## tetragonal LiFe<sub>5</sub>Pd<sub>2</sub>N<sub>2</sub> (space group I4/mmm, No. 139)
r2SCAN results
volume: 11.4 Å³ per atom

## NaMnAlAs2 (space group Pmm2)
r2SCAN results
magnetic moment: 0.00 μB per atom

## Y4Rh4Si7 (space group Imm2)
r2SCAN results
magnetic moment: 0.00 μB per atom

## TlSrF3 (space group P4/nmm)
r2SCAN results
formation energy: -3.29 eV per atom